α-cristobalite SiO$_{2}$(101) with a single-silanol density of 4.9 nm⁻², reaction O-W(NtBu)2(NMe2)* + H2O → O-W(NtBu)(NHtBu)(NMe2)(OH)* (addition across a double bond; following O-H* + W(NtBu)2(NMe2)2 → O-W(NtBu)2(NMe2)* + HNMe2; the grafted W is bonded to one O of the surface), simulation cell of area 1.63 nm² by r2SCAN+rVV10 -> d_W–O (newly formed bond, final state) 2.02 Å, d_H–O (newly formed bond, final state) 1.00 Å, d_H–N (newly formed bond, final state) 1.02 Å
pristine TiN(100), ordered monolayer of the sulfonic acid C6H6O3S (R-SO3H → RSO3* + ½ H2, R = phenyl), 2-molecule cell, 4.48 molecules/nm² by rev-vdW-DF2 (remark: not checked against measurements) -> SAM formation energy per molecule vs the unfunctionalized surface and gas-phase precursor (negative if exothermic) -2.68 eV, areal reaction energy ΔE/A (uncoated surface and gas as reference, ΔE < 0 favorable) -12.0 eV/nm², bare-substrate work function 3.18 eV